Computed values

Calculations on a neutral missing Hf atom (next to 4 S and 2 Se) in Hf$_{3}$TiS$_{2}$Se$_{6}$ (C2/m, no. 12) (36-atom host supercell, chemical potentials taken from the elemental phases) with HSE06+D3(BJ) (remark: doubtful: it includes the strain energy of another functional's geometry) yield an energy of formation of 9.72 eV.
With PET-MAD-S 1.6 (machine-learned potential), we obtain for MgHf2C (R3m) a formation enthalpy of -0.56 eV atom⁻¹.
With r²SCAN, we obtain for La4Co2Zn2Cd (P2/m) a Zn–neighbour distance averaged over the 2 closest atoms of 2.870 Å and a Cd–neighbour distance averaged over the 2 closest atoms of 3.067 Å.
Calculations on a Sn substitutional on P (site 4 of 5) in In$_{4}$Al$_{2}$P$_{5}$Sb (P1, no. 1) (1/10 substitution) with PBEsol (remark: doubtful: the moment doesn't fit the electron count, so bands are partly filled on this k-mesh) yield a total magnetic moment per cell of 0.550 μ_B and a largest local magnetic moment (spin contribution) of 0.091 μ_B.
Calculations on the PtCu$_{2}$ (11$\bar{2}$0) surface (P$\bar{3}$m1, no. 164) (5.3-Å-thick slab) with r²SCAN yield a work function Φ of 4.72 eV.
With MACE-MPA-0 (machine-learned potential), we obtain for Zr$_{8}$N$_{2}$O (C2/m, no. 12) a bulk modulus B$_{0}$ of 137 GPa.
With SCAN+rVV10, we obtain for a W substitutional on Hf in Ti$_{3}$Hf$_{2}$C$_{2}$N$_{3}$ (R$\bar{3}$m, no. 166) (1/8 substitution) a D(E) averaged from about 0.4 eV below to about 0.4 eV above E$_{F}$ of 0.324 states/eV per atom.
With HISS, we obtain for a neutral missing Co atom in TlCoCl$_{3}$ (P6$_{3}$/mmc, no. 194) (30 atoms per supercell) a computed largest E$_{g}$ near the Fermi energy of 3.701 eV, a computed E$_{gap}$ (HOMO-LUMO) of 0.051 eV, a total magnetic moment per cell of 13 μ_B and a largest local magnetic moment (spin contribution) of 2.650 μ_B.